| Compound | Space group | Functional | Result |
|---|---|---|---|
| Co2Se2BrCl | Pmm2 | r2SCAN+rVV10 | calculated electronic band gap of an unsupported layer 0.00 eV |
| In4SbP3 | I-42m | r²SCAN | calculated electronic band gap 0.60 eV |
| Th2Zn17-type Sm2Zn17 | - | r²SCAN | formation energy -0.30 eV/atom |
| UPtGe | P63/mmc | r²SCAN | magnetic moment 0.00 μ_B/atom |